PBEsol gives CoAuAg2 (#160) a D_calc of 12.76 g/cm3, a mean nearest-neighbour distance of 2.697 angstrom, an a of 2.796 angstrom, a cell parameter along the c axis of 27.19 angstrom and an average Co-site bond length (12 nearest neighbors) of 2.732 angstrom.

r²SCAN gives MoAl (P4/mmm) a D_calc of 6.729 g/cm3, a mean nearest-neighbour distance of 2.698 angstrom, an a of 2.698 angstrom, a cell parameter along the c axis of 4.168 angstrom and an average Mo-site bond length (12 nearest neighbors) of 2.783 angstrom.